Formula & Space group & System & Functional & Remark & Result \\
\hline
ZrTi2SnS8 & P3m1 & As substituting for S (site 2 of 8), 1 in 24 & r2SCAN+rVV10 & - & calculated gap between filled and empty levels 0.000 eV \\
MgCd6Se3Te4 & R3m & neutral Te vacancy (site 1 of 4), 42-atom cell, from the pure elements & r2SCAN+D4 & - & formation energy 2.76 eV \\
Zn5Se2Te3 & Imm2 & (100) surface, 8.3 Å film & HSE12+SOC & - & calculated band gap 2.88 eV \\
gamma2-Mn$_5$Al$_8$ & R3m & Li at the Al position (next to 7 Al and 5 Mn), 1 in 16 & r2SCAN+rVV10 & doubtful: it includes the strain energy of another functional's geometry & substitution energy 0.55 eV \\
TiRhAs & Pnma & Zr substituting for Ti, 25% Zr & DFT-HSE06 & doubtful: the average over energy may be far from the value at the Fermi level itself, and can even change the other way & density of states within about 0.4 eV of the Fermi level 0.216 states/eV per atom \\
CaCuAl & - & (100) film, about 14 Å thick (on the ordered crystal's own axes), with Zn for the outermost Cu & DFT-HSE06 & - & density of states within about 0.2 eV of the Fermi level 0.387 states/eV per atom \\
YPdAu$_4$ & R3m & - & DFT-r2SCAN & - & density of states within about 0.4 eV of the Fermi level 0.416 states/eV per atom \\
Rb$_2$PbGe$_2$Se$_4$ & C2/m & - & PET-OMat-S (machine-learned potential) & - & shear modulus (Hill average) 9.69 GPa; Young's modulus (Hill average) 25.00 GPa; highest zone-centre vibration of the computed cell 217.8 cm⁻¹; Poisson's ratio (Hill average) 0.291; longitudinal speed of sound in a polycrystal 2.579 km/s; transverse speed of sound in a polycrystal 1.401 km/s \\
HgIn$_2$PbCl$_4$ (010) & C2/m & 4.3 Å film & DFT-HSE06 & - & mean distance to the nearest neighbour 2.764 Å; distance between the film's outermost nuclei 2.276 Å; shortest distance between two atoms 2.611 Å \\
SrCaS$_2$O$_8$ & P$\bar{3}$m1 & F at the O position (1-fold site), 1 in 24 & r2SCAN+D3(BJ)-ATM & - & calculated widest gap near the Fermi level 2.879 eV; calculated gap between filled and empty levels 1.733 eV \\
SrCoAsO6 & P312 & neutral F interstitial, 27-atom cell, from the pure elements & DFT-r2SCAN & - & formation energy -1.50 eV \\
Cs$_2$PbBrI$_3$ (010) & Immm & 9.3 Å film & DFT-HSE06 & - & mean distance to the nearest neighbour 3.318 Å; distance between the film's outermost nuclei 6.479 Å; shortest distance between two atoms 2.979 Å \\
Rb$_2$ZrCl$_4$Br$_2$ & C2/m & In at the Zr position, 1 in 4 & r2SCAN+D3(BJ) & - & substitution energy 5.69 eV \\
Ga5NPAs3 & Cm & (010) surface, 5.7 Å film & HSEsol & - & electron affinity 4.42 eV \\
NiTeO4 & Imma & (110) surface, 4.3 Å film & DFT-r2SCAN & not the ground state & net magnetic moment 0.33 μB per atom \\
HfTeHI & R3m & 2D form, 1 layer & DFT (LDA) & - & mean electron effective mass 1.13 electron masses \\
Rb$_4$CaCdSn$_2$ & C2/m & - & DFT-r2SCAN & - & density 3.320 g/cm³; mean distance to the nearest neighbour 3.400 Å; lattice constant a 9.475 Å; lattice constant b 11.60 Å; lattice constant c 6.677 Å; β of the conventional cell 93.70 ° \\
Cr$_4$Fe & C2/m & - & DFT-PBEsol & - & bulk modulus 265 GPa \\
YFeB & P4/nmm & (100) surface, 7.0 Å film & DFT-HSE06 & - & calculated band gap 0.00 eV \\
Sr$_2$CaLaTe$_4$ & P2/m & - & r2SCAN+SOC & - & density of states within about 0.4 eV of the Fermi level 0.353 states/eV per atom \\
Zn$_5$S$_2$Te$_3$ (100) & I$\bar{4}$m2 & 8.2 Å film & DFT-HSE06 & - & electron affinity 3.29 eV \\
ScHfGa$_6$ & P4/mmm & neutral Sc vacancy, 32-atom cell & r2SCAN+SOC & - & density of states within about 0.4 eV of the Fermi level 0.330 states/eV per atom \\
RaB$_2$SnO$_6$ & R$\bar{3}$ & N at the O position, 1 in 18 & DD-r2SCANH & - & calculated widest gap near the Fermi level 5.482 eV; calculated gap between filled and empty levels 5.482 eV; net spin moment of the cell 1 μB; largest spin moment on one atom 0.532 μB \\
Ni5GeAs2 & Immm & (001) surface, 16.8 Å film & DFT-r2SCAN & - & surface energy 1.10 J/m² \\